DFT results

compound & symmetry & system & method & remark & maximum zone-center phonon frequency (no LO-TO splitting) [cm^-1] \\
\hline
In$_5$P$_3$AsSb & Cm & +1.5% biaxial strain in the (001) plane & PET-MAD-S 1.6 (machine-learned potential) & without LO-TO splitting & 315 \\
intermetallic Co$_3$NiMn$_4$ & Im$\bar{3}$m & - & MEAM (force field) & without LO-TO splitting & 282 \\